Calculated properties

Task: estimate the r2SCAN+rVV10 result for a tetragonal P4mm PbZr$_{0.5}$Ti$_{0.5}$O$_{3}$(001) slab between two Ni-terminated NiAl(001) contacts held at the same potential (16 cation planes thick, ending in (Zr,Ti)O2 below and PbO above, ordered alloy, CsCl-type NiAl strained to fit the film, abrupt single-domain model, polarized toward the top interface, planes counted from the interface that the polarization points away from) (remark: not checked against measurements).
Answer: DOS(E$_{F}$) of cation plane 13 0.00076 per eV per cation, DOS(E$_{F}$) of cation plane 14 0.0076 per eV per cation, DOS(E$_{F}$) of cation plane 15 0.018 per eV per cation and DOS(E$_{F}$) of cation plane 16 0.12 per eV per cation